{"formula": "bare W(110) surface relative to amorphous SiO2 with 4.1 OH nm⁻²", "case": "initial uptake of tricarbonyl(trimethylenemethane)ruthenium after the inhibitor acetic acid (100 Pa; a full layer wherever it stays), precursor at 10 Pa", "xc": "transition-state theory on optB88-vdW//r2SCAN+rVV10 (no better than guessing on published processes)", "remark": "r2SCAN+rVV10 missed its lab check on sticking probabilities; first steps on ideal surfaces, not a film's selectivity; one patch of a glass that a learned potential made; the limits are for a further step that takes 1 s or no time; the reference surface relaxed to a lower form; the slab has a lower form; this approach missed its lab check on selectivity; uptake on SiO2 may be too high; uptake on W(110) is rough", "lower limit of log10 of the uptake rate on W(110) over that on SiO2 (150 °C)": -3.0, "upper limit of log10 of the uptake rate on W(110) over that on SiO2 (150 °C)": -1.4}